formula  case  theory  remark  result
acetic acid adsorbed on α-quartz SiO2(10-10) with 7.6 vicinal silanols per nm²  coverage 0.76 per nm², intact  r²SCAN+rVV10  -  slab deformation energy 0.38 eV; adsorbate distortion energy 0.07 eV; interaction energy (E$_{int}$) of the distorted fragments, adsorbate and surface -1.27 eV; nonlocal correlation contribution to the adsorption energy (dispersion) -0.22 eV
CO on an otherwise clean Au(111) surface  coverage 0.86 per nm², intact  r²SCAN+rVV10  the real surface's reconstruction is left out  slab deformation energy 0.08 eV; adsorbate distortion energy 0.00 eV; interaction energy (E$_{int}$) of the distorted fragments, adsorbate and surface -0.60 eV; nonlocal correlation contribution to the adsorption energy (dispersion) -0.18 eV; change in vibrational zero-point energy (ZPE) due to adsorption 0.04 eV; ω$_{max}$ of the adsorbate (harmonic) 2131 1/cm
aniline adsorbed on Ge(100)-(2×1), with one SH and one H on each dimer, and every SH on the same side of the row  coverage 0.78 per nm², intact  r²SCAN+rVV10  -  slab deformation energy 0.02 eV; adsorbate distortion energy 0.00 eV; interaction energy (E$_{int}$) of the distorted fragments, adsorbate and surface -0.68 eV; nonlocal correlation contribution to the adsorption energy (dispersion) -0.31 eV
SiH3(NMe2) adsorbed on bare tetragonal SrTiO3(001), TiO2-ended  coverage 0.83 per nm², intact  r²SCAN+rVV10  the real surface's reconstruction is left out  slab deformation energy 1.06 eV; adsorbate distortion energy 3.06 eV; interaction energy (E$_{int}$) of the distorted fragments, adsorbate and surface -6.41 eV; nonlocal correlation contribution to the adsorption energy (dispersion) -0.43 eV
W(NtBu)2(NMe2)2 adsorbed on bare bixbyite Y2O3(111)  coverage 0.52 per nm², intact  r²SCAN+rVV10  -  slab deformation energy 0.48 eV; adsorbate distortion energy 1.95 eV; interaction energy (E$_{int}$) of the distorted fragments, adsorbate and surface -5.19 eV; nonlocal correlation contribution to the adsorption energy (dispersion) -1.10 eV
CoCp2 adsorbed on amorphous Al2O3 with 7.2 F per nm²  coverage 0.90 per nm², intact  r²SCAN+rVV10  one small patch, and a learned potential made the glass; the surface is metastable, as it has a lower form  slab deformation energy 0.62 eV; adsorbate distortion energy 0.21 eV; interaction energy (E$_{int}$) of the distorted fragments, adsorbate and surface -2.14 eV; nonlocal correlation contribution to the adsorption energy (dispersion) -0.38 eV
In(CH3)3* on clean GaP(110)  coverage 0.80 per nm², intact  r²SCAN+rVV10  partly dissociated, with a bond stretched by over 18%; at best metastable, as a reacted form is lower in r2SCAN+rVV10  slab deformation energy 0.70 eV; adsorbate distortion energy 2.53 eV; interaction energy (E$_{int}$) of the distorted fragments, adsorbate and surface -4.86 eV; nonlocal correlation contribution to the adsorption energy (dispersion) -0.38 eV
InMe3 adsorbed on Pt(111), with a quarter layer of O in fcc hollows (2×2)  coverage 0.94 per nm², intact  r²SCAN+rVV10  at best metastable, as a reacted form is lower in r2SCAN+rVV10  slab deformation energy 0.01 eV; adsorbate distortion energy 0.12 eV; interaction energy (E$_{int}$) of the distorted fragments, adsorbate and surface -1.27 eV; nonlocal correlation contribution to the adsorption energy (dispersion) -0.64 eV
SiMe2(NMe2)2 adsorbed on bare wurtzite ZnO(10-10)  coverage 0.75 per nm², intact  r²SCAN+rVV10  -  slab deformation energy 0.54 eV; adsorbate distortion energy 0.66 eV; interaction energy (E$_{int}$) of the distorted fragments, adsorbate and surface -3.35 eV; nonlocal correlation contribution to the adsorption energy (dispersion) -0.70 eV
hydroxylated monoclinic ZrO$_2$($\bar{1}$11) with 2.3 terminal OH, 2.3 bridging OH and 2.3 H$_2$O per nm², with CO adsorbed  coverage 0.75 per nm², intact  r²SCAN+rVV10  -  slab deformation energy 0.05 eV; adsorbate distortion energy 0.00 eV; interaction energy (E$_{int}$) of the distorted fragments, adsorbate and surface -0.54 eV; nonlocal correlation contribution to the adsorption energy (dispersion) -0.14 eV; change in vibrational zero-point energy (ZPE) due to adsorption 0.05 eV; ω$_{max}$ of the adsorbate (harmonic) 2212 1/cm
aniline adsorbed on clean Cu(110)  coverage 0.93 per nm², intact  r²SCAN+rVV10  -  slab deformation energy 0.11 eV; adsorbate distortion energy 0.12 eV; interaction energy (E$_{int}$) of the distorted fragments, adsorbate and surface -1.92 eV; nonlocal correlation contribution to the adsorption energy (dispersion) -0.64 eV
SiMe4 adsorbed on bare InP(110)  coverage 0.68 per nm², intact  r²SCAN+rVV10  -  slab deformation energy 0.02 eV; adsorbate distortion energy 0.04 eV; interaction energy (E$_{int}$) of the distorted fragments, adsorbate and surface -0.61 eV; nonlocal correlation contribution to the adsorption energy (dispersion) -0.31 eV
atomic N adsorbed on β-Si3N4(0001) with 6.0 Si-H and 6.0 NH per nm²  coverage 0.67 per nm²  r²SCAN+rVV10  at best metastable, as a reacted form is lower in r2SCAN+rVV10; a bond of the surface opens  slab deformation energy 4.22 eV; interaction energy (E$_{int}$) of the distorted fragments, adsorbate and surface -6.00 eV; nonlocal correlation contribution to the adsorption energy (dispersion) -0.10 eV; change in vibrational zero-point energy (ZPE) due to adsorption 0.12 eV; ω$_{max}$ of the adsorbate (harmonic) 1422 1/cm
HfCp(NMe2)3 adsorbed on bare β-Mo2N(001)  coverage 0.69 per nm², intact  r²SCAN+rVV10  partly dissociated, with a bond stretched by over 18%; the surface is metastable, as it has a lower form  slab deformation energy 1.21 eV; adsorbate distortion energy 5.61 eV; interaction energy (E$_{int}$) of the distorted fragments, adsorbate and surface -10.70 eV
trimethylindium on a clean nickel (100) surface  coverage 1.04 per nm², intact  r²SCAN+rVV10  at best metastable, as a reacted form is lower in r2SCAN+rVV10  slab deformation energy 0.14 eV; adsorbate distortion energy 0.13 eV; interaction energy (E$_{int}$) of the distorted fragments, adsorbate and surface -1.04 eV; nonlocal correlation contribution to the adsorption energy (dispersion) -0.42 eV
adsorbed NF$_3$ on an unsupported WS$_2$ monolayer  coverage 0.72 per nm², intact  r²SCAN+rVV10  -  slab deformation energy 0.00 eV; adsorbate distortion energy 0.00 eV; interaction energy (E$_{int}$) of the distorted fragments, adsorbate and surface -0.18 eV; nonlocal correlation contribution to the adsorption energy (dispersion) -0.14 eV; change in vibrational zero-point energy (ZPE) due to adsorption 0.01 eV; ω$_{max}$ of the adsorbate (harmonic) 1037 1/cm
ZnEt2 adsorbed on GaAs(110), with one OH on each top Ga and one H on each top As  coverage 0.74 per nm², intact  r²SCAN+rVV10  the surface is metastable, as it has a lower form  slab deformation energy 0.09 eV; adsorbate distortion energy 0.18 eV; interaction energy (E$_{int}$) of the distorted fragments, adsorbate and surface -1.15 eV; nonlocal correlation contribution to the adsorption energy (dispersion) -0.38 eV
Hf(NEtMe)4 adsorbed on GaN(0001), with OH on three in four of the top Ga atoms and H2O on the rest  coverage 0.95 per nm², intact  r²SCAN+rVV10  the slab has an unscreened polarization field; the surface is metastable, as it has a lower form  slab deformation energy 0.56 eV; adsorbate distortion energy 1.34 eV; interaction energy (E$_{int}$) of the distorted fragments, adsorbate and surface -2.75 eV; nonlocal correlation contribution to the adsorption energy (dispersion) -1.08 eV
TaCl$_5$ on rutile TiO$_2$(110) with a fluorinated surface of 5.2 terminal and 5.2 bridging F per nm²  coverage 0.87 per nm², intact  r²SCAN+rVV10  the surface is metastable, as it has a lower form  slab deformation energy 0.21 eV; adsorbate distortion energy 0.32 eV; interaction energy (E$_{int}$) of the distorted fragments, adsorbate and surface -1.27 eV; nonlocal correlation contribution to the adsorption energy (dispersion) -0.50 eV; change in vibrational zero-point energy (ZPE) due to adsorption 0.02 eV; ω$_{max}$ of the adsorbate (harmonic) 411 1/cm
ZrCl$_4$ adsorbed at the bare WC(0001) surface terminated by W atoms  coverage 1.14 per nm², intact  r²SCAN+rVV10  partly dissociated, with a bond stretched by over 18%; at best metastable, as a reacted form is lower in r2SCAN+rVV10  slab deformation energy 0.21 eV; adsorbate distortion energy 2.44 eV; interaction energy (E$_{int}$) of the distorted fragments, adsorbate and surface -5.39 eV; nonlocal correlation contribution to the adsorption energy (dispersion) -0.78 eV; change in vibrational zero-point energy (ZPE) due to adsorption 0.02 eV; ω$_{max}$ of the adsorbate (harmonic) 376 1/cm
adsorbed B$_2$H$_6$ on an unsupported WSe$_2$ monolayer  coverage 0.66 per nm², intact  r²SCAN+rVV10  -  slab deformation energy 0.00 eV; adsorbate distortion energy 0.00 eV; interaction energy (E$_{int}$) of the distorted fragments, adsorbate and surface -0.22 eV; nonlocal correlation contribution to the adsorption energy (dispersion) -0.16 eV
SiMe3(NHSiMe3) adsorbed on hydroxylated bixbyite In2O3(111), with 3.4 bridging OH per nm²  coverage 0.56 per nm², intact  r²SCAN+rVV10  -  slab deformation energy 0.02 eV; adsorbate distortion energy 0.07 eV; interaction energy (E$_{int}$) of the distorted fragments, adsorbate and surface -1.11 eV; nonlocal correlation contribution to the adsorption energy (dispersion) -0.53 eV
HBr on an initially clean (110) surface of GaSb  coverage 0.63 per nm², intact  r²SCAN+rVV10  at best metastable, as a reacted form is lower in r2SCAN+rVV10  slab deformation energy 0.02 eV; adsorbate distortion energy 0.00 eV; interaction energy (E$_{int}$) of the distorted fragments, adsorbate and surface -0.37 eV; nonlocal correlation contribution to the adsorption energy (dispersion) -0.15 eV; change in vibrational zero-point energy (ZPE) due to adsorption 0.03 eV; ω$_{max}$ of the adsorbate (harmonic) 2544 1/cm
Pt(MeCp)Me3 on bare Mo(110)  coverage 0.89 per nm², intact  r²SCAN+rVV10  partly dissociated, with a bond stretched by over 18%  slab deformation energy 0.40 eV; adsorbate distortion energy 6.63 eV; interaction energy (E$_{int}$) of the distorted fragments, adsorbate and surface -12.05 eV; nonlocal correlation contribution to the adsorption energy (dispersion) -1.23 eV